{"formula": "BaCa2Zn2Ga2", "sg": "R-3m", "case": "neutral O at an interstitial site (O_i), 28-atom cell", "xc": "GGA-PBEsol", "displacement d_max of the most displaced host atom [angstrom]": 1.061}
{"formula": "RbO4Br", "sg": "Pnma", "xc": "HSE", "formation energy [eV atom⁻¹]": -0.35}
{"formula": "Ti3NiAl6", "sg": "Amm2", "xc": "MVS", "density of electronic states g(E) within roughly 0.4 eV on either side of the Fermi level [states/eV per atom]": 0.638}
{"formula": "(11-20) Zr2Pd3NiAl2 surface", "sg": "P3m1", "case": "6.3 Å film", "xc": "HSE", "calculated E_g [eV]": 0.00}
{"formula": "CsCu4S3", "sg": "P4/mmm", "case": "neutral Cs vacancy, 32-atom cell", "xc": "DFT-LDA", "density of electronic states g(E) within roughly 0.4 eV on either side of the Fermi level [states/eV per atom]": 0.548}
{"formula": "Hf4Ti3CN6", "sg": "R3m", "xc": "DFT-LDA", "remark": "doubtful: it includes the strain energy of another functional's geometry", "formation energy [eV atom⁻¹]": -2.19}
{"formula": "NbSnPt2S8", "sg": "C2/m", "case": "neutral antisite Pt on the S sublattice (PtS) (site 2 of 4), 24-atom cell, from the pure elements", "xc": "rVV10", "ΔE_f [eV]": 1.22}
{"formula": "NiCr2S4", "sg": "Fd-3m", "case": "neutral Ni interstitial (Ni_i), 28-atom cell, from the pure elements", "xc": "OFR2", "remark": "doubtful: it includes the strain energy of another functional's geometry", "ΔE_f [eV]": 1.45}